DFT results

Task: estimate the r2SCAN result for zinc substituting for zirconium (Zn_Zr) in O₂Zr (space group Pca2₁).
Answer: Bader charge of the Zn atom (defect charge +2) 1.41 e, Bader charge of the Zn atom (defect charge 0) 1.40 e and Bader charge of the Zn atom (defect charge -2) 1.40 e

Task: estimate the r2SCAN+rVV10 result for a top Zn atom (originally bonded to 4 Cl) carrying 1 tfac (the surface has 1 Cl fewer; tfac = trifluoroacetylacetonate) on (100) crystal face of the δ form of ZnCl₂ (1.82 nm² supercell).
Answer: Bader charge of the Zn atom 1.24 e, total Bader charge of the ligands -0.68 e, outward displacement of the Zn atom -0.15 Å, length of the Zn atom's shortest bond to the surface 2.25 Å and number of the Zn atom's remaining bonds to the surface 3